{"compound": "BiSb3Te6", "space_group": "R3m", "system": "(0001) surface, ending in Te over Sb, Te and Bi, from the bulk band edges", "method": "r2SCAN+rVV10", "EA [eV]": 4.3}
{"compound": "Ga2CrMoO6", "space_group": "C2/c", "system": "(100)-oriented surface, terminated by Ga over O, from the bulk band edges", "method": "r2SCAN+U", "EA [eV]": 4.3}
{"compound": "Mg2SnGeP4", "space_group": "I-4", "system": "(001) surface, ending in half a plane of P over MgSn, from the bulk band edges", "method": "HSE06 hybrid DFT", "EA [eV]": 3.6}
{"compound": "scheelite-type calcium molybdate", "space_group": "I4_1/a", "system": "(101)-oriented surface, terminated by O over O, Mo and O, from the bulk band edges", "method": "HSE06 hybrid DFT", "EA [eV]": 5.2}
{"compound": "Y2MgHfO6", "space_group": "P2_1/c", "system": "(10-1)-oriented surface, terminated by 2 O over O, from the bulk band edges", "method": "r2SCAN meta-GGA", "EA [eV]": 1.0}
{"compound": "ordered Mg0.4Cd0.6Se", "space_group": "I-4m2", "system": "(100)-oriented surface, terminated by Mg2Cd3Se5 over Mg2Cd3Se5, from the bulk band edges", "method": "HSE06 hybrid DFT", "EA [eV]": 4.2}
{"compound": "K2AuBi", "space_group": "Cmcm", "system": "(110) surface, ending in K over Bi, from the bulk band edges", "method": "r2SCAN+rVV10", "EA [eV]": 1.7}
{"compound": "Cu2FeSiS4", "space_group": "Pmn21", "system": "(010) surface, ending in Cu2S2 over SiS, from the bulk band edges", "method": "HSE06 hybrid DFT", "EA [eV]": 3.4}
{"compound": "BaSbSe2F", "space_group": "P-1", "system": "(011)-oriented surface, terminated by Ba over Se, from the bulk band edges", "method": "HSE06 hybrid DFT", "EA [eV]": 3.4}
{"compound": "SnTe2S6", "space_group": "C2/m", "system": "(20-1)-oriented surface, terminated by 2 S over S, from the bulk band edges", "method": "r2SCAN+rVV10", "EA [eV]": 5.2}
{"compound": "palmierite-type strontium orthovanadate", "system": "(01-15)-oriented surface, terminated by O over 2 O, from the bulk band edges", "method": "HSE06 hybrid DFT", "EA [eV]": 2.5}
{"compound": "Sr2ZnSbN", "space_group": "P2_1/m", "system": "(001)-oriented surface, terminated by Sr over Sb, from the bulk band edges", "method": "r2SCAN+rVV10", "EA [eV]": 1.9}